r2SCAN meta-GGA gives the Pt$_{\mathrm{Ti}}$ defect in Heusler TiCo$_{2}$Al (Fm-3m, cubic) (1 in every 8 substituted) a mean density of states in a window of roughly ±0.4 eV centred on E$_{F}$ of 0.343 states/eV per atom, a spin polarization near the Fermi level of 64.54 % and a maximum site-projected spin moment of 1.115 μB.
DFT (PBEsol) predicts that the Lu$_{\mathrm{Au}}$ defect in Au$_{3}$Cu (Pm-3m, cubic) (1 in every 24 substituted) has a mean density of states in a window of roughly ±0.4 eV centred on E$_{F}$ of 0.320 states/eV per atom.
HSE06 hybrid DFT predicts that the neutral V$_{\mathrm{La}}$ defect (site 2 of 2) in La$_{6}$CO$_{5}$ (C2/m, monoclinic) (simulation box of 36 atoms) has a mean density of states in a window of roughly ±0.4 eV centred on E$_{F}$ of 0.269 states/eV per atom.
HSE06 hybrid DFT predicts that the In$_{\mathrm{Cu}}$ defect in auricupride (AuCu$_{3}$) (1 in every 24 substituted) has a mean density of states in a window of roughly ±0.4 eV centred on E$_{F}$ of 0.241 states/eV per atom.
HSE03 gives the neutral C$_{\mathrm{i}}$ defect in Fe$_{6}$Co (R-3m, rhombohedral) (simulation box of 28 atoms) a mean density of states in a window of roughly ±0.4 eV centred on E$_{F}$ of 0.364 states/eV per atom, a spin polarization near the Fermi level of -43.38 %, a total spin magnetic moment of the cell of 72.02 μB and a maximum site-projected spin moment of 3.044 μB.
HSE06 hybrid DFT gives Ca$_{5}$In$_{2}$ (C2/c, monoclinic) a mean density of states in a window of roughly ±0.4 eV centred on E$_{F}$ of 0.456 states/eV per atom.
HSE06 hybrid DFT predicts that La$_{8}$As$_{3}$P$_{3}$N (R-3m, rhombohedral) has a mean density of states in a window of roughly ±0.4 eV centred on E$_{F}$ of 0.489 states/eV per atom.
HSEsol gives the Ge$_{\mathrm{Pt}}$ defect in L12 CrPt$_{3}$ (8.33% Ge substitution) (remark: doubtful: the cells may be in different spin or electronic states, so their differences needn't come from the stated change) a mean density of states in a window of roughly ±0.4 eV centred on E$_{F}$ of 0.586 states/eV per atom, a spin polarization near the Fermi level of 56.75 %, a total spin magnetic moment of the cell of 13.08 μB and a maximum site-projected spin moment of 3.445 μB.
HSE06 hybrid DFT gives PtPd9Sn2 (P4/mmm) a mean density of states in a window of roughly ±0.4 eV centred on E$_{F}$ of 0.495 states/eV per atom.
HSE06 hybrid DFT gives Si substituting for Ge in Zr5Ge3 (P63/mcm) (1 in 12) a mean density of states in a window of roughly ±0.4 eV centred on E$_{F}$ of 0.384 states/eV per atom.
r2SCAN meta-GGA gives Ba$_{2}$Mg$_{2}$Au$_{2}$Si$_{3}$Ge (C2, monoclinic) a mean density of states in a window of roughly ±0.4 eV centred on E$_{F}$ of 0.277 states/eV per atom and a mixing enthalpy with respect to I-4m2 BaMgAuSi$_{2}$ and I-4m2 BaMgAuGe$_{2}$ of -3.007 meV/atom.
HSE06 hybrid DFT predicts that the Cu$_{\mathrm{Pt}}$ defect in ZrPtIn$_{5}$ (P4/mmm, tetragonal) (1 in every 4 substituted) has a mean density of states in a window of roughly ±0.4 eV centred on E$_{F}$ of 0.386 states/eV per atom.